Simulation summary

α-cristobalite SiO2(101) with 4.9 single silanols per nm², surface O atom (bonded to Si, and to Ga of the adsorbate; 0.3 Å below the adsorbate-free surface's top heavy atom) beside the adsorbed product of the step O-GaMe2* + H2O → O-GaMe(OH)* + CH4 (earlier: GaMe3 binds at O-H and loses Me as CH4), coverage 0.61 per nm² by HSE06 ΔSCF on r2SCAN+rVV10 geometries (remark: its lab check passed, but had no case like this; the product may have lower forms) -> O 1s XPS binding energy referred to the vacuum level of the surface before adsorption and calibrated to a single measured peak 536.67 eV, O 1s core-level shift with respect to the substrate line -1.28 eV